Calculated properties

| Crystal | Symmetry | Method | Result |
|---|---|---|---|
| M-DyNbO4 | - | HSE06 | volume 12.2 Å³/atom |
| monoclinic Hg2Mo2O7 | P2/c | r²SCAN | heat of formation -1.63 eV/atom |
| tetragonal CaAg5In(112) surface | I-4m2 | r²SCAN | specific surface energy 0.83 J/m² |
| tetragonal Th2Al | I4/mcm | r²SCAN | lowest formation energy of an AB + BA antisite defect pair 1.83 eV |